We ran DFT-PBEsol on a 2D slab of VSSe and found that its N(E) within ~0.2 eV of EF is 0.696 states/eV per atom, its spin polarisation near the Fermi level is -4.48 % and its maximum local spin moment is 0.331 μ_B.
We ran r2SCAN+rVV10 on platinum nickel telluride (PtNiTe2) (R3m) (+1% biaxial strain parallel to (0001)) and found that its N(E) within ~0.2 eV of EF is 0.499 states/eV per atom and its average band velocity magnitude at EF is 7.217 10⁵ m/s.
When LuPtSn (P-62m) is calculated with DFT (LDA), the N(E) within ~0.2 eV of EF is 0.349 states/eV per atom.
We ran DFT-PBEsol on intermetallic CoNiCuAl3 (P3m1) and found that its N(E) within ~0.2 eV of EF is 0.405 states/eV per atom, its direction-averaged Drude plasma frequency is 4.913 eV, its basal-plane Drude plasma energy ħω_p is 5.059 eV, its intraband plasma energy for polarisation parallel to the c axis is 4.606 eV, its bulk resistivity × MFP, directional mean is 11.87 10⁻¹⁶ Ω m² and its ρ0λ within the basal plane is 11.21 10⁻¹⁶ Ω m².
We ran DFT-PBEsol on InB2Sb2As (P3m1) (pressurized to 6 GPa) and found that its N(E) within ~0.2 eV of EF is 0.141 states/eV per atom.
When KCaWNbO6 (F-43m) is calculated with DFT (r2SCAN), the N(E) within ~0.2 eV of EF is 0.234 states/eV per atom.
When TaTe2 (tantalum ditelluride) (P6_3/mmc) is calculated with vdW-DF-C09, the N(E) within ~0.2 eV of EF is 0.938 states/eV per atom.
When lead hafnium aluminum carbide (Pb3Hf3Al2C2) (P-4m2) is calculated with DFT-PBE, the N(E) within ~0.2 eV of EF is 0.497 states/eV per atom.
We ran PBE+SOC on alpha-tin (Fd-3m) and found that its N(E) within ~0.2 eV of EF is 0.084 states/eV per atom.
We ran DFT (LDA) on silver sulfide (Ag8S) (Immm) (input symmetry Immm) and found that its N(E) within ~0.2 eV of EF is 0.185 states/eV per atom.
We ran DFT-PBE on TaWGe2Si2 (C2/m) (+3% biaxial strain parallel to (010)) (remark: doubtful: the k-mesh, or the interpolation on it, may be too coarse) and found that its N(E) within ~0.2 eV of EF is 0.282 states/eV per atom.
We ran DFT-PBEsol on sodium chromium iron fluoride (Na2CrFeF6) (C2/m) and found that its N(E) within ~0.2 eV of EF is 0.692 states/eV per atom, its spin polarisation near the Fermi level is -34.16 % and its maximum local spin moment is 3.543 μ_B.
When vanadium selenide (V2Se5) (I4/mmm) (pressurized to 6 GPa) is calculated with WC (remark: doubtful: the average over energy may be far from the value at the Fermi level itself, and can even change the other way), the N(E) within ~0.2 eV of EF is 0.721 states/eV per atom.
We ran DFT (r2SCAN) on osbornite (titanium nitride) (+2% biaxial strain parallel to (110)) and found that its N(E) within ~0.2 eV of EF is 0.427 states/eV per atom, its average band velocity magnitude at EF is 6.989 10⁵ m/s, its E(ε) − E(0) is 13.79 meV atom⁻¹ and its average of the two in-plane principal stresses (tension taken as positive) is 11.43 GPa.
We ran DFT-PBEsol on titanium niobium oxide (TiNbO4) (I-4m2) (+2.4% (001) biaxial strain, out-of-plane dimension fixed) and found that its N(E) within ~0.2 eV of EF is 0.594 states/eV per atom, its spin polarisation near the Fermi level is 62.93 %, its maximum local spin moment is 0.421 μ_B, its E(ε) − E(0) is 19.41 meV atom⁻¹ and its average of the two in-plane principal stresses (tension taken as positive) is 10.43 GPa.
We ran DFT (LDA) on intermetallic Fe2CoNi (P4/mmm) (-2.25% (001) biaxial strain, out-of-plane dimension fixed) and found that its N(E) within ~0.2 eV of EF is 1.262 states/eV per atom, its average band velocity magnitude at EF is 2.212 10⁵ m/s, its spin polarisation near the Fermi level is -76.52 % and its maximum local spin moment is 2.606 μ_B.
When indium gallium aluminum selenide (InGa2AlSe6) (R3) (uniaxially strained by -1% along [0001]) is calculated with optB88-vdW (remark: doubtful: the k-mesh, or the interpolation on it, may be too coarse), the N(E) within ~0.2 eV of EF is 0.023 states/eV per atom.
When intermetallic PtAg3 (P2/m) is calculated with DFT-PBE, the N(E) within ~0.2 eV of EF is 0.351 states/eV per atom and the average band velocity magnitude at EF is 8.124 10⁵ m/s.
When L12 PtNi3 (Pm-3m) (pressurized to 8 GPa) is calculated with DFT (LDA), the N(E) within ~0.2 eV of EF is 1.697 states/eV per atom, the spin polarisation near the Fermi level is -46.87 % and the maximum local spin moment is 0.553 μ_B.
When tungsten chromium oxide (WCrO6) (P4/mmm) is calculated with r2SCAN+rVV10, the N(E) within ~0.2 eV of EF is 0.471 states/eV per atom.
We ran PBE+D3(BJ) on AgO2 (Cmcm) and found that its N(E) within ~0.2 eV of EF is 0.713 states/eV per atom.
When molybdenum iron aluminum germanide (Mo3Fe3AlGe) (Pm) is calculated with SCAN, the N(E) within ~0.2 eV of EF is 0.534 states/eV per atom, the spin polarisation near the Fermi level is -9.91 % and the maximum local spin moment is 2.552 μ_B.
When Sn4C3Ge (P-4m2) is calculated with DFT-PBEsol, the N(E) within ~0.2 eV of EF is 0.174 states/eV per atom.
We ran DFT-PBEsol on barium nickel tungsten sulfide (Ba2NiWS6) (Fm-3m) and found that its N(E) within ~0.2 eV of EF is 0.396 states/eV per atom.
We ran DFT-PBEsol on a 2D slab of Ga2STe2 (in the Sb2STe2 lattice) and found that its N(E) within ~0.2 eV of EF is 0.607 states/eV per atom.
We ran MS2 on D022 niobium trialuminide and found that its N(E) within ~0.2 eV of EF is 0.120 states/eV per atom.
We ran DFT-PBE on CeB3C3 (R3m) (remark: doubtful) and found that its N(E) within ~0.2 eV of EF is 0.517 states/eV per atom and its maximum local spin moment is 0.000 μ_B.
When SbB3N4 (Pmm2) is calculated with DFT (r2SCAN), the N(E) within ~0.2 eV of EF is 0.202 states/eV per atom.
When NiAs-type CrSb (P63/mmc) (at 10 GPa) is calculated with DFT-PBEsol, the N(E) within ~0.2 eV of EF is 0.594 states/eV per atom, the spin polarisation near the Fermi level is 19.70 % and the maximum local spin moment is 2.279 μ_B. Experiment gives CrSb (hexagonal, P63/mmc) at ambient pressure an ordered moment of 2.7 μB (for Cr, neutron diffraction).
We ran DFT (LDA) on SrFe2P2 (I4/mmm) (on the lattice of SrFe2As2) and found that its N(E) within ~0.2 eV of EF is 0.452 states/eV per atom.
We ran DFT (LDA) on GaBPAs (P3m1) (-2.4% (0001) biaxial strain, out-of-plane dimension fixed) and found that its N(E) within ~0.2 eV of EF is 0.182 states/eV per atom, its average band velocity magnitude at EF is 4.235 10⁵ m/s, its E(ε) − E(0) is 15.10 meV atom⁻¹ and its average of the two in-plane principal stresses (tension taken as positive) is -6.054 GPa.
When strontium titanium ruthenium oxide (Sr2TiRuO6) (P4/mmm) (pressurized to 3 GPa) is calculated with AM05, the N(E) within ~0.2 eV of EF is 0.379 states/eV per atom, the spin polarisation near the Fermi level is 8.02 % and the maximum local spin moment is 0.151 μ_B.